At the DFT (r2SCAN) level, the Co-P pair (Co on Cu's site and P on Cu's site) in Cu (space group Fm-3m) (108-site supercell, 4.38 Å apart, on lattice sites 4.37 Å apart, sharing 2 host neighbours) shows a shortest P-Cu distance of 2.51 Å and a displacement of P off the lattice site of 0.01 Å.